Computed values

- CaSb2Te4 (R-3m): rev-vdW-DF2 net magnetic moment 0.00 μB per atom
- cubic barium stannate: DFT (r2SCAN) shear modulus 103 GPa, Young's modulus 253 GPa [observed: shear modulus 99.9 GPa (cubic, ceramic, 298 K, about 95% dense), Young's modulus 244 GPa (cubic, ceramic)]
- C2 S1 Y2 (C2/m): PBEsol with the coupling to phonons Sommerfeld coefficient γ 4.52 mJ/(mol K²)
- O3-NaScO2 (R-3m): DFT (r2SCAN) mean electron effective mass 1.23 electron masses